[transition-state theory on rev-vdW-DF2//r²SCAN+rVV10] bare ruthenium(0001), RuO4 adsorbed on a full inhibitor layer of butylphosphonic acid (bound by BuPO3H2 → PC4H10O3* + ½ H2; 5.7 per nm²), less one molecule per cell,, 1.57 nm² cell (remark: not checked against measurements; it binds more strongly between the inhibitors; the adsorbed precursor is ionized, so this holds only at about one per cell; the reference layer relaxed to a lower form; with estimated vibrations): Arrhenius E_a for molecular desorption at 250 °C = 1.19 eV, log10 of the rate coefficient for molecular desorption in s⁻¹ at 150 °C = 1.2, log10 of the rate coefficient for molecular desorption in s⁻¹ at 250 °C = 3.9, log10 of the rate coefficient for molecular desorption in s⁻¹ at 350 °C = 5.8